Computed values

O_i near the SiO₂/Si₃N₄ interface, 0.5 Å into the amorphous SiO2 from interface 2, bonded to 2 Si at charge +2, bonded to 2 Si at charge -2
functional: HSE06
remark: one site in one model; includes a wider rearrangement of the stack; the defect moves or rebonds away from this site; not converged with the cell's size; this method missed its lab check; includes rebonding
energy of the vertical +2 → +1 charge transition level measured from the valence band edge of amorphous Si₃N₄: 1.95 eV
Franck-Condon relaxation energy in charge state +1 after the vertical transition from +2: 1.79 eV
ΔQ (+2/+1): 7.4 amu^½ Å